crystal & space group & theory & result \\
\hline
GdCoAl$_4$Si$_2$ & P4/mmm, No. 123 & r²SCAN & mean Bader basin volume (Gd) 17.9 Å³; mean Bader basin volume (Co) 31.6 Å³; mean Bader basin volume (Al) 7.8 Å³; mean Bader basin volume (Si) 26.5 Å³ \\
Sr$_2$NiSi & Amm2, No. 38 & r²SCAN & mean Bader basin volume (Sr) 22.7 Å³; mean Bader basin volume (Ni) 29.1 Å³; mean Bader basin volume (Si) 34.1 Å³ \\
Sr3Zn7Ga4 & C2/m & r²SCAN & mean Bader basin volume (Sr) 18.5 Å³; mean Bader basin volume (Zn) 19.4 Å³; mean Bader basin volume (Ga) 22.5 Å³ \\
Pb$_3$Ga$_2$Cl$_8$ & C2/m, No. 12 & r²SCAN+rVV10 & mean Bader basin volume (Pb) 24.1 Å³; mean Bader basin volume (Ga) 24.2 Å³; mean Bader basin volume (Cl) 34.8 Å³ \\
Tl2FeCl4 & P21 & r²SCAN+U+rVV10 & mean Bader basin volume (Tl) 30.8 Å³; mean Bader basin volume (Fe) 12.8 Å³; mean Bader basin volume (Cl) 30.9 Å³ \\
PbHg$_2$TeO$_6$ & R-3, No. 148 & r²SCAN & mean Bader basin volume (Pb) 19.6 Å³; mean Bader basin volume (Hg) 19.6 Å³; mean Bader basin volume (Te) 8.7 Å³; mean Bader basin volume (O) 12.9 Å³ \\
MnSb$_3$ & Im-3, No. 204 & r²SCAN+rVV10 & mean Bader basin volume (Mn) 14.1 Å³; mean Bader basin volume (Sb) 31.3 Å³ \\
Rb$_3$InV$_2$O$_8$ & P-3m1, No. 164 & r²SCAN & mean Bader basin volume (Rb) 24.7 Å³; mean Bader basin volume (In) 11.5 Å³; mean Bader basin volume (V) 7.4 Å³; mean Bader basin volume (O) 16.6 Å³ \\
Zr$_3$Ni$_4$Ge$_2$Si$_2$ & Immm, No. 71 & r²SCAN & mean Bader basin volume (Zr) 13.5 Å³; mean Bader basin volume (Ni) 13.0 Å³; mean Bader basin volume (Ge) 19.4 Å³; mean Bader basin volume (Si) 14.1 Å³ \\
PaTcH$_5$ & Immm, No. 71 & r²SCAN & mean Bader basin volume (Pa) 18.1 Å³; mean Bader basin volume (Tc) 15.5 Å³; mean Bader basin volume (H) 5.0 Å³ \\
Y$_2$TaNbGe$_2$ & P-4m2, No. 115 & r²SCAN & mean Bader basin volume (Y) 17.4 Å³; mean Bader basin volume (Ta) 18.9 Å³; mean Bader basin volume (Nb) 17.6 Å³; mean Bader basin volume (Ge) 27.9 Å³ \\
C$_{14}$H$_{12}$ClNO$_2$S & P-1, No. 2 & r²SCAN+rVV10 & mean Bader basin volume (C) 10.1 Å³; mean Bader basin volume (H) 5.6 Å³; mean Bader basin volume (O) 16.6 Å³; mean Bader basin volume (N) 13.5 Å³; mean Bader basin volume (S) 25.3 Å³; mean Bader basin volume (Cl) 31.0 Å³ \\
CrXeF$_6$ & P2$_1$/c, No. 14 & r²SCAN+U+rVV10 & mean Bader basin volume (Cr) 6.5 Å³; mean Bader basin volume (Xe) 31.5 Å³; mean Bader basin volume (F) 14.6 Å³ \\
Na2Tl3GaI6 & C2/m & r²SCAN+rVV10 & mean Bader basin volume (Na) 10.4 Å³; mean Bader basin volume (Tl) 33.4 Å³; mean Bader basin volume (Ga) 24.6 Å³; mean Bader basin volume (I) 50.9 Å³ \\
MgAg4Au5 & P4/mmm & r²SCAN & mean Bader basin volume (Mg) 5.7 Å³; mean Bader basin volume (Ag) 16.1 Å³; mean Bader basin volume (Au) 21.1 Å³ \\
Sc$_3$Ru$_3$BP$_2$ & P-62m, No. 189 & r²SCAN & mean Bader basin volume (Sc) 9.4 Å³; mean Bader basin volume (Ru) 17.4 Å³; mean Bader basin volume (B) 9.1 Å³; mean Bader basin volume (P) 18.7 Å³ \\